First-principles data

ordered Ga$_{0.5}$Al$_{0.5}$N (space group Cm) by DFT-PBEsol -> unit-cell parameter a 16.34 Å, length of lattice vector b 3.147 Å, unit-cell parameter c 5.093 Å
CoPdNi (space group P3m1), manganese at the nickel position (MnNi), 11.1% Mn by DFT-PBEsol -> unit-cell parameter a 2.594 Å, unit-cell parameter c 6.218 Å, average of the 12 shortest interatomic distances from the doping site 2.574 Å, relative change in volume per atom 0.592 %
In$_3$AlGa$_2$P$_3$As$_3$ (space group Cm), lead at the gallium position (PbGa), 1 in 8 by DFT-PBEsol -> unit-cell parameter a 7.095 Å, length of lattice vector b 12.32 Å, unit-cell parameter c 7.118 Å, average of the 4 shortest interatomic distances from the doping site 2.735 Å, relative change in volume per atom 1.833 %
W3MoGeSi7 (space group Amm2) by DFT-PBE -> unit-cell parameter a 3.242 Å, length of lattice vector b 6.485 Å, unit-cell parameter c 15.84 Å
rock-salt zirconium(IV) carbide, tungsten at the zirconium position (WZr), 1 in 16 by DFT-r2SCAN -> unit-cell parameter a 4.685 Å, average of the 6 shortest interatomic distances from the doping site 2.254 Å, relative change in volume per atom -1.749 %
ordered Ge$_{0.625}$Si$_{0.375}$ (space group P3m1), boron at the silicon position (BSi) (site 3 of 3), 1 in 12 by DFT-PBE -> unit-cell parameter a 3.944 Å, unit-cell parameter c 13.00 Å, average of the 4 shortest interatomic distances from the doping site 2.179 Å, relative change in volume per atom -2.670 %
TiHfCN (space group R3m) by DFT-r2SCAN -> unit-cell parameter a 3.144 Å, unit-cell parameter c 15.36 Å
NbPbS2 (space group P63/mmc), I substituting for S, 1 in 16 by DFT-r2SCAN -> unit-cell parameter a 3.386 Å, unit-cell parameter c 18.16 Å, average of the 3 shortest interatomic distances from the doping site 2.791 Å, relative change in volume per atom 2.267 %
rutile-type zirconium(IV) oxide by DFT-r2SCAN -> unit-cell parameter a 4.868 Å, unit-cell parameter c 3.257 Å
In2BAlN4 (space group I-4) by DFT-PBEsol -> unit-cell parameter a 4.562 Å, unit-cell parameter c 8.536 Å, density 6.047 g/cm3, mean nearest-neighbour distance 1.782 Å, closest atom–atom distance 1.606 Å
ordered Ga$_{0.25}$Al$_{0.75}$N (space group Pm) by DFT-PBE -> unit-cell parameter a 5.087 Å, length of lattice vector b 3.152 Å, unit-cell parameter c 5.458 Å, density 3.921 g/cm3, mean nearest-neighbour distance 1.910 Å, cell angle beta (conventional cell) 90.04 degrees
Cu2ZnSiSe4 (space group I-4), Bi substituting for Si, 1 in 4 by DFT-PBEsol -> unit-cell parameter a 5.572 Å, unit-cell parameter c 11.10 Å, average of the 4 shortest interatomic distances from the doping site 2.722 Å, relative change in volume per atom 3.455 %
TeSe (space group P4/mmm) by DFT-PBEsol -> unit-cell parameter a 2.922 Å, unit-cell parameter c 3.095 Å, density 6.491 g/cm3, mean nearest-neighbour distance 2.922 Å, average distance between Te and its 6 nearest neighbours 2.980 Å, average distance between Se and its 6 nearest neighbours 2.980 Å
TiAs (space group P63/mmc) by DFT-PBE -> unit-cell parameter a 3.650 Å, unit-cell parameter c 12.10 Å, density 5.841 g/cm3, mean nearest-neighbour distance 2.568 Å, closest atom–atom distance 2.541 Å [experiment: a = 3.64, c = 12.05 Å (B_i)]
ordered SnS$_{1.75}$Se$_{0.25}$ (space group P1) by PBE+D3(BJ) -> unit-cell parameter a 3.691 Å, length of lattice vector b 6.390 Å, unit-cell parameter c 12.23 Å
ordered WS$_{1.5}$Se$_{0.5}$ (space group P-6m2) by PBE+D3(BJ) -> unit-cell parameter a 3.184 Å, unit-cell parameter c 24.59 Å